the gas-phase dissociative electron attachment e⁻ + PbOCl → PbCl + O⁻
functional: r²SCAN-D4//ωB97X-D3(BJ)
remark: not checked against measurements
thermochemical threshold energy at 0 K: 1.36 eV

gas-phase reaction W(vtms)(CO)5 → W(CO)5 + SiMe3(vinyl), vtms: vinyltrimethylsilane
functional: a collision-limit estimate on r²SCAN-D4//PBE0-D3(BJ)
remark: not checked against measurements
log10 of an upper bound on the high-pressure rate constant in s⁻¹ (200 °C): 4.1
log10 of an upper bound on the high-pressure rate constant in s⁻¹ (300 °C): 6.8
log10 of an upper bound on the high-pressure rate constant in s⁻¹ (400 °C): 8.8

gaseous TiCl3(NH2)⁺, doublet, cation of: amidotrichlorotitanium
functional: ωB97X-D3(BJ)
Ti-Cl distance (center to ligand): 2.119 Å
Ti-N distance: 2.096 Å
Cl-Ti-Cl angle: 115 degrees
smallest Cl-Ti-N angle: 101 degrees
largest Cl-Ti-N angle: 105 degrees

InAs (F-43m) with Ge on 6.25% of the In sites (1.1×10²¹ cm⁻³), periodic array of neutral dopants, at the undoped r2SCAN+rVV10 lattice, no spin-orbit coupling
functional: DFT (r2SCAN)
remark: not checked against measurements; the sampled k-points may miss some valleys
Fermi level above the conduction band edge (undoped host with as many electrons in jellium): 1.451 eV

monoclinic Hf₀.₅Zr₀.₅O₂, space group P21/c, stress-free, one quasi-random Hf16Zr16O64 cell
functional: DFT (PBEsol)
remark: not checked against measurements
mean optical permittivity: 5.13

zinc-blende Si₀.₅Ge₀.₅, Sn-F pair (Sn_Ge–Fᵢ), an ordered alloy, charge +1, atom: Si with 1 F at 1.68 Å and 3 Ge at 2.37 Å, 1.7 Å from the defect
functional: PBEsol ΔSCF on r²SCAN geometries
remark: such values missed their lab check; one k-point can split like atoms by about 0.3 eV; the frozen core may make Si's shifts 10 to 20% too large
core-level Si 2p binding-energy shift (relative to the perfect crystal): 1.17 eV

amorphous In-Ga-O with In:Ga = 1:5, In atom (neighbours O at 2.07, 2.07, 2.12, 2.13 and 2.37 Å; nearest metal Ga at 3.06 Å), defect-free, quenched sample 1
functional: LAK ΔSCF on r²SCAN geometries
remark: not checked against measurements; a learned potential made the glass
core-level In 3d binding-energy shift (relative to its element's mean in the defect-free film): 0.31 eV

pristine Mo(110), tricarbonyl(trimethylenemethane)ruthenium adsorbed on a full inhibitor layer of butanal (bound by butanal → C4H7O* + ½ H2; 5.9 per nm²), less one molecule per cell,, 1.54 nm² cell, gas at 10 Pa
functional: transition-state theory on optB88-vdW//r²SCAN+rVV10
remark: not checked against measurements; with estimated vibrations
log10 of the equilibrium fractional coverage by the intact molecule, ignoring reactions (250 °C): -9.8

low-density amorphous structure of InGaZnO₄ at 5.24 grams per cubic centimetre, O atom (bonded to 1 In and 2 Zn; 2.85 Å from the defect) at interstitial H (charge +1; as a hydroxyl; nearest metals In at 2.8 Å, Zn at 2.9 Å, In at 3.0 Å, Zn at 3.0 Å and In at 3.1 Å)
functional: DFT (r2SCAN)
remark: not checked against measurements; a learned potential made the glass; includes a lasting rearrangement of the glass; without the cell's charged background, about 0.2 eV higher per unit of positive charge; with the core hole its sign may differ
initial-state O 1s binding-energy shift (relative to its element's mean in the defect-free film): -1.06 eV
initial-state O 1s binding-energy shift (relative to the same atom without the defect): -0.12 eV

YSi (Cmcm), 0.2 at.% excess Y
functional: RPBE + dilute-defect thermodynamics
remark: the same calculation in r2SCAN missed its lab check on diffusion in compounds; a lower path may exist
effective activation energy at 300 °C of diffusion by the Si vacancy, formation plus migration (along b): 4.27 eV
effective activation energy at 300 °C of diffusion by the Y vacancy, formation plus migration (along b): 6.04 eV
effective activation energy at 300 °C of diffusion by the Si antisite-vacancy pair, formation plus migration (along b): 10.70 eV
effective activation energy at 300 °C of diffusion by the Y antisite-vacancy pair, formation plus migration (along b): 3.79 eV
effective activation energy at 300 °C of diffusion by the divacancy, formation plus migration (along b): 4.99 eV
effective activation energy at 300 °C of diffusion by the Si interstitial, formation plus migration (along b): 5.80 eV

the gas-phase reaction MgCp2 → MgCp + Cp
functional: a collision-limit estimate on ωB97M(2)//PBE0-D3(BJ)
remark: not checked against measurements
log10 of an upper bound on the high-pressure rate constant in s⁻¹ (200 °C): -17.1
log10 of an upper bound on the high-pressure rate constant in s⁻¹ (300 °C): -10.7
log10 of an upper bound on the high-pressure rate constant in s⁻¹ (400 °C): -6.2

Li₂RhAl (F4̄3m), r2SCAN structure
functional: r²SCAN with spin–orbit coupling
mean Fermi velocity: 8.73 ×10⁵ m/s

Si2N2O (Cmc21), F on O's site next to a vacancy of N, charge +1, spin 1/2, about C1 symmetry, nucleus: Si with 1 O at 1.62 Å and 3 N at 1.71 to 1.72 Å, 2.92 Å from the atom with the most spin
functional: PBEsol on HSE06 geometries
remark: this charge is never the stable one
net spin on the atom (in its Voronoi cell): 0.009 electrons

Pt2Al3 (P-3m1), Al vacancy
functional: DFT (r2SCAN)
remark: not checked against measurements
migration volume (in the basal plane): 5.7 Å³
Vineyard attempt frequency (in the basal plane): 13 THz
magnitude of the saddle's imaginary frequency (in the basal plane): 4.3 THz

amorphous SiO2 with 4.1 OH per nm², WF6 adsorbed, 1.45 nm² cell
functional: transition-state theory on HSE06-D3(BJ)//r²SCAN+rVV10
remark: not checked against measurements; one patch of a glass that a learned potential made; the slab has a lower form
Arrhenius activation energy of molecular desorption (250 °C): 0.52 eV
log10 of the rate constant of molecular desorption in s⁻¹ (150 °C): 9.4
log10 of the rate constant of molecular desorption in s⁻¹ (250 °C): 10.6
log10 of the rate constant of molecular desorption in s⁻¹ (350 °C): 11.4
log10 of the rate constant of molecular desorption in s⁻¹ (450 °C): 12.0

Si(110) surface with each topmost Si atom bonded to one H atom, etch step (*Si)(*SiH)SiCl2 + HCl(g) → (*SiH)SiCl3 + *SiH (HCl breaking the Si-Si back bond; once the site has reacted with 1 HCl), 1.25 nm² cell
functional: rev-vdW-DF2//r²SCAN+rVV10
remark: r2SCAN+rVV10 missed its lab check on barriers
activation barrier (from the adsorbed state): 1.49 eV
transition-state energy (relative to the separated reactants): 1.24 eV
reverse barrier: 3.10 eV

bare monoclinic ZrO2(-111), Cl atom (in Cl2Hf; bonded to Hf) of the adsorbed product of the step HfCl3* → HfCl2* + Cl* (earlier: HfCl4 dissociates at its bond to Cl), coverage 0.75 per nm²
functional: r²SCAN ΔSCF on r²SCAN+rVV10 geometries
remark: not checked against measurements; the product may have lower forms
core-level Cl 2p3/2 binding-energy shift (relative to Cl bonded to Hf in gaseous HfCl4): -2.13 eV
initial-state part of the Cl 2p3/2 shift (relative to Cl bonded to Hf in gaseous HfCl4): -1.09 eV
final-state (screening) part of the Cl 2p3/2 shift (relative to Cl bonded to Hf in gaseous HfCl4): -1.04 eV

(101̄4) surface of CoCl₂, ligand transfer Cl* + Zn(C2H5)2 → C2H5* + ZnCl(C2H5), which hands C2H5 to a top Co atom (originally bonded to 5 Cl), 1.49 nm² cell
functional: r²SCAN+rVV10
remark: not checked against measurements
adsorption energy before reaction (negative if bound): -0.90 eV
reaction energy (from the separated reactants to the separated products, in the surface's lowest form found): 0.54 eV

gas-phase reaction AlH2(OMe) → AlH(OMe) + H
functional: a collision-limit estimate on CCSD(T)//PBE0-D3(BJ)
remark: not checked against measurements
log10 of an upper bound on the high-pressure rate constant in s⁻¹ (200 °C): -22.5
log10 of an upper bound on the high-pressure rate constant in s⁻¹ (300 °C): -15.7
log10 of an upper bound on the high-pressure rate constant in s⁻¹ (400 °C): -10.9

the gas-phase ion-pair formation e⁻ + CoCl(CO)2 → CoCl(CO)⁻ + CO⁺ + e⁻
functional: PBE0-D3(BJ)//ωB97X-D3(BJ)
remark: not checked against measurements
thermochemical threshold energy at 0 K: 13.32 eV

a-In–Ga–Zn–O with cation ratio In:Ga:Zn = 1:3:2, O vacancy (charge +1; the missing O was bonded to 2 In, 1 Ga and 1 Zn; nearest metals In at 2.1 Å, Zn at 2.2 Å, In at 2.4 Å, Ga at 3.0 Å and Zn at 3.1 Å)
functional: DFT (r2SCAN)
remark: not checked against measurements; a learned potential made the glass; this form is never the stable one in HSE06
standard deviation of the whole ESR pattern from In, Ga and H hyperfine splittings: 250.1 mT
standard deviation of the whole ESR pattern from In, Ga and H hyperfine splittings (without the nucleus that adds most): 24.3 mT
participation ratio of the spin (as a share of a cell of about 170 atoms): 0.064

w-CoO(0001) with a bridging OH density of 5.7 × 10¹⁴ cm⁻² (Co native oxide model), reaction C2H3O2* + H2 → AcOH + H* at a full inhibitor layer of acetic acid (bound by AcOH + OH* → C2H3O2* + H2O; 5.7 per nm²), 1.40 nm² cell
functional: r²SCAN+rVV10
length of the new H-Co bond in the product: 1.75 Å

the aqueous cleavage of the Si-O bond of Si(C3H7)(OH)2-OSiH3 (a cluster model of a low-k film or a silane's monolayer) by HF, 3 further explicit waters, etchant at 1 mol/L, associative path
functional: ωB97M-V/SMD//B3LYP-D4
remark: this method missed its lab check; the change with temperature is unreliable
Gibbs energy barrier at 80 °C (largest rise from the reactants or any minimum reached first): 75.4 kJ/mol
log10 of the Eyring rate per bond in s⁻¹ (80 °C, 1 mol/L of etchant): 1.7

[Mo(H₂O)₆]3+ cation in aqueous media, octahedral, quartet
functional: B3LYP-D4/C-PCM with no outer waters
O-H bond length of the most positive H: 0.974 Å
zero-point energy: 392.1 kJ/mol
coordination number of Mo: 6

a-In–Ga–Zn–O with cation ratio In:Ga:Zn = 2:1:1, O atom (neighbours Ga at 1.92 Å (which has 5 O), In at 2.02 Å (5 O), In at 2.03 Å (6 O); 3.75 Å from the defect) at an O vacancy (charge 0; the missing O was bonded to 2 In, 1 Ga and 1 Zn; nearest metals Zn at 1.4 Å, In at 2.3 Å, In at 2.4 Å, Ga at 2.4 Å and Zn at 3.5 Å), 1 eV broadening, energy scale calibrated to ZnO's measured peak
functional: r²SCAN with half a core hole
remark: not checked against measurements; a learned potential made the glass; it may ionize in a larger cell
peak cross-section of the O K-edge absorption (1st of 4 peaks): 0.91 Mb
peak cross-section of the O K-edge absorption (2nd of 4 peaks): 0.98 Mb
peak cross-section of the O K-edge absorption (3rd of 4 peaks): 0.55 Mb
peak cross-section of the O K-edge absorption (4th of 4 peaks): 0.49 Mb

monoclinic hafnium(IV) oxide, Co dopant on a Hf site, charge +2, spin 3/2, about C1 symmetry, nucleus: O with 3 Hf at 2.13 to 2.20 Å, 2.9 Å from the atom with the most spin
functional: hybrid DFT (HSE06)
remark: a lower, rearranged state exists; the ground state is unsure
principal ¹⁷O hyperfine value (smallest in size): 22.9 MHz
principal ¹⁷O hyperfine value (middle in size): 23.4 MHz
principal ¹⁷O hyperfine value (largest in size): -96.3 MHz
core-polarization part of the isotropic ¹⁷O hyperfine coupling: 34.0 MHz

anatase-phase TiO₂, stress-free, space group I41/amd, the ideal anatase cell's axes a ≤ b
functional: DFT-LDA
remark: this method missed its lab check
lattice constant a: 3.742 Å
lattice constant b: 3.742 Å
lattice constant c: 9.461 Å
volume per formula unit: 33.13 Å³

zb-GaN:Sc with Sc on 41.7% of cation sites, stress-free, one quasi-random Ga28Sc20N48 cell
functional: DFT (PBEsol)
remark: not checked against measurements
energy relative to the wurtzite phase: 49.9 meV per formula unit

dissociative electron attachment to gas-phase C₂F₅I forming CF₃⁻ and CF₂I, parent molecule: pentafluoroiodoethane
functional: ωB97M-V//ωB97X-D3(BJ)
remark: not checked against measurements
thermochemical threshold energy at 0 K: 2.10 eV

pair of neutral Rh and Te atoms in vacuum, lowest electronic state found, relative to the separate atoms
functional: scalar-relativistic ωB97M-V
remark: not checked against measurements
interaction energy (1.4 Å apart): 44.00 eV
interaction energy (1.5 Å apart): 27.15 eV
interaction energy (1.6 Å apart): 16.10 eV
interaction energy (1.8 Å apart): 4.310 eV
interaction energy (2 Å apart): -0.535 eV
interaction energy (2.2 Å apart): -2.320 eV

iridium (Fm3̄m), free-standing 0.39 nm thick (100) film, 2 atomic layers, 300 K, current along [011]
functional: PBEsol + non-self-consistent spin-orbit coupling on rescaled r²SCAN geometries
remark: not checked against measurements; the relaxation wasn't fully converged; functionals differ widely on its moments
ballistic conductance per width (Fermi level shifted by -0.2 eV): 10.1 G₀/nm
ballistic conductance per width (Fermi level shifted by -0.1 eV): 10.8 G₀/nm
ballistic conductance per width (Fermi level shifted by +0.1 eV): 10.0 G₀/nm
ballistic conductance per width (Fermi level shifted by +0.2 eV): 8.80 G₀/nm

gas-phase dissociative electron attachment e⁻ + Nb(NtBu) → Nb⁻ + NtBu
functional: CCSD(T)//ωB97X-D3(BJ)
remark: not checked against measurements; some of this molecule's thresholds have a large triples correction; an atom's spin-orbit lowering may be too small
thermochemical threshold energy at 0 K: 4.68 eV